Computed values

InB₅AsSb₅ in Cm, #8; PBE; ΔE_f: 0.42 eV atom⁻¹
ordered Hf₀.₅Zr₀.₅O₂ in Pmmm, #47; LAK (remark: doubtful: it includes the strain energy of another functional's geometry); ΔE_f: -3.85 eV atom⁻¹